Simulation summary

ωB97X-D3(BJ) run on gaseous HfF4(PH3), name: tetrafluoro(phosphine)hafnium finished: distance from the Hf centre to the nearest ligand F atom = 1.913 Å, longest Hf–F distance from the central atom to a ligand = 1.924 Å, hafnium–phosphorus distance = 2.870 Å, smallest F–Hf–F bond angle = 101 deg, largest F–Hf–F bond angle = 116 deg, smallest F–Hf–P valence angle = 79 deg